Calculated properties

Q: What does r2SCAN give for VCuZnAl (space group P4mm)?
A: The permittivity at 633 nm (ε1) is 0.70 and the permittivity at 633 nm (ε2) is 27.

Task: estimate the r2SCAN result for Ba5Pb3 (space group I4/mcm).
Answer: permittivity at 633 nm (ε1) 4.3 and permittivity at 633 nm (ε2) 18

Task: estimate the r2SCAN result for ScNiZn4 (space group C2/m).
Answer: permittivity at 633 nm (ε1) -8.2 and permittivity at 633 nm (ε2) 19

Q: What does r2SCAN give for Ta2V2Mo3 (space group C2/m)?
A: The permittivity at 633 nm (ε1) is -2.2 and the permittivity at 633 nm (ε2) is 26.

Q: What does r2SCAN give for SrNiCuAl5 (space group Imm2)?
A: The permittivity at 633 nm (ε1) is 4.5 and the permittivity at 633 nm (ε2) is 26.

Q: What does r2SCAN give for SrZn4Ga2 (space group Cmmm)?
A: The permittivity at 633 nm (ε1) is 2.2 and the permittivity at 633 nm (ε2) is 25.

Task: estimate the r2SCAN result for ScRhAl (space group Pnma).
Answer: permittivity at 633 nm (ε1) 1.2 and permittivity at 633 nm (ε2) 18